ZnMg2BN3 (I4/mmm) was studied in DFT (LDA) (remark: doubtful: it includes the strain energy of another functional's geometry), where its energy of mixing ΔE_mix (reference states: Mg3BN3 and Zn3BN3, both in space group P4/mmm) equals -19.59 meV per atom.